First-principles data

## clean Co(0001) single-crystal surface, ordered monolayer of the sulfonic acid C4H10O3S (R-SO3H → RSO3* + ½ H2, R = butyl), areal density 3.81 nm⁻², 1-molecule supercell
BEEF-vdW on rev-vdW-DF2 geometries results
remark: not checked against measurements; uncertain by about 0.2 μB
change in the ferromagnetic slab's spin magnetic moment on monolayer formation: 0.1 μB per molecule